DFT results

r2SCAN ΔSCF on r2SCAN+rVV10 geometries run on bare Mo(110), C atom (in C11H13Hf; bonded to 2 C and Hf, and to 2 Mo of the surface) of reacted HfCp2Me2 (split into C11H13Hf (on Mo) and CH3 (on Mo)), coverage 0.89 per nm² (remark: its lab check passed, but had no case like this; other products may be lower) finished: core-level C 1s binding energy (from the Fermi level, calibrated to one measured line) = 284.12 eV
PBEsol ΔSCF on r2SCAN+rVV10 geometries run on bare MgO (100) substrate, C atom (in C2H6N; bonded to 3 H and N; one of 2 alike) of the adsorbed product of the step SiMe3(NMe2) → SiMe3* + NMe2*, coverage 0.71 × 10¹⁴ cm⁻² (remark: its lab check passed, but had no case like this; the product may have lower forms) finished: core-level C 1s binding energy (from the vacuum level of the adsorbate-free surface, calibrated to one measured line) = 288.95 eV
r2SCAN ΔSCF on r2SCAN+rVV10 geometries run on amorphous Al2O3 surface with OH at an areal density of 7.2 nm⁻², C atom (in a molecule with no bond to the surface; bonded to H and 2 C; one of 5 alike) of intact adsorbed PhSH, coverage 0.90 × 10¹⁴ cm⁻² (remark: its lab check passed, but had no case like this; one small patch, and a learned potential made the glass; the surface is metastable, as it has a lower form) finished: core-level C 1s binding energy (from the vacuum level of the adsorbate-free surface, calibrated to one measured line) = 290.07 eV
PBEsol ΔSCF on r2SCAN+rVV10 geometries run on α-cristobalite SiO2(101) with 2.4 OSiMe3 and 2.4 OH per nm², C atom (in a molecule with no bond to the surface; bonded to O and 2 C; one of 2 alike) of intact adsorbed acetylacetone (enol), coverage 0.61 per nm² (remark: its lab check passed, but had no case like this; one of several forms of this termination; at best metastable, as a reacted form is lower) finished: core-level C 1s binding energy (from the vacuum level of the adsorbate-free surface, calibrated to one measured line) = 292.33 eV
r2SCAN ΔSCF on r2SCAN+rVV10 geometries run on In2O3(111) (bixbyite, clean surface), C atom (in C2H6N; bonded to 3 H and N; one of 2 alike) of the adsorbed product of the step SiMe3(NMe2) → SiMe3* + NMe2*, coverage 0.56 × 10¹⁴ cm⁻² (remark: its lab check passed, but had no case like this; the product may have lower forms) finished: core-level C 1s binding energy (from the vacuum level of the adsorbate-free surface, calibrated to one measured line) = 290.38 eV
HSE06 ΔSCF on r2SCAN+rVV10 geometries run on β-Si3N4(0001) with 6.0 F and 6.0 NH per nm², C atom (in C4H10AlO; bonded to H, O and 2 C) of reacted AlMe2(OiPr) (split into C4H10AlFO (with F from the slab, on F) and CH3 (on Si)), coverage 0.67 × 10¹⁴ cm⁻² (remark: its lab check passed, but had no case like this; other products may be lower) finished: core-level C 1s binding energy (from the vacuum level of the adsorbate-free surface, calibrated to one measured line) = 291.33 eV
RPBE ΔSCF on r2SCAN+rVV10 geometries run on bare TiN (100) substrate, C atom (bonded to 3 H and N; one of 2 alike) of intact adsorbed SiMe3(NMe2), coverage 0.86 × 10¹⁴ cm⁻² (remark: its lab check passed, but had no case like this; the hole is probably overscreened in this small cell) finished: core-level C 1s binding energy (from the Fermi level, calibrated to one measured line) = 286.94 eV
PBEsol ΔSCF on r2SCAN+rVV10 geometries run on gaseous (diisopropylamino)silane (SiH3(NiPr2)), C atom (bonded to H, N and 2 C; one of 2 alike), free molecule finished: core-level C 1s binding energy (from the vacuum level, calibrated to one measured line) = 291.39 eV, core-level C 1s binding-energy shift (relative to C bonded to 4 H in gaseous CH4) = 0.55 eV
RPBE ΔSCF on r2SCAN+rVV10 geometries run on O(2×2)/Ru(0001) surface with hcp-site O at 1/4 ML coverage, C atom (bonded to 3 H and N; one of 2 alike) of intact adsorbed SiH3(NMe2), coverage 0.99 × 10¹⁴ cm⁻² (remark: its lab check passed, but had no case like this; at best metastable, as a reacted form is lower) finished: core-level C 1s binding energy (from the Fermi level, calibrated to one measured line) = 285.36 eV
r2SCAN ΔSCF on r2SCAN+rVV10 geometries run on bare Ir(111) surface, C atom (in C5H5Ru; bonded to H, 2 C and Ru; one of 5 alike) of the adsorbed product of the step RuCp2 → Ru(C5H5)* + C5H5*, coverage 0.98 × 10¹⁴ cm⁻² (remark: its lab check passed, but had no case like this; the product may have lower forms) finished: core-level C 1s binding energy (from the Fermi level, calibrated to one measured line) = 284.52 eV
HSE06 ΔSCF on r2SCAN+rVV10 geometries run on gaseous trifluoroacetylacetone (enol) (Htfac), C atom (bonded to 3 H and C), free molecule finished: core-level C 1s binding energy (from the vacuum level, calibrated to one measured line) = 291.75 eV, core-level C 1s binding-energy shift (relative to C bonded to 4 H in gaseous CH4) = 0.91 eV
PBEsol ΔSCF on r2SCAN+rVV10 geometries run on bare Rh(111) surface, C atom (bonded to H and 2 C, and to Rh of the surface) of intact adsorbed hexafluoroacetylacetone (enol), coverage 1.01 × 10¹⁴ cm⁻² (remark: its lab check passed, but had no case like this) finished: core-level C 1s binding energy (from the Fermi level, calibrated to one measured line) = 284.46 eV